{"formula": "clean Ru(0001)", "case": "reaction Ru(tmm)(CO)3 → Ru(tmm)(CO)2* + CO* (Ru(tmm)(CO)3 = tricarbonyl(trimethylenemethane)ruthenium) at a full inhibitor layer of butylamine (bound by BuNH2 → C4H10N* + ½ H2; 2.5 per nm²), less one molecule per cell,, 1.57 nm² cell", "xc": "r2SCAN+rVV10", "TS Ru···C distance, shorter reacting contact [Å]": 1.87, "longer active Ru-C distance in the transition state [Å]": 2.90, "saddle-point distance dTS between the reacting Ru atoms [Å]": 2.97}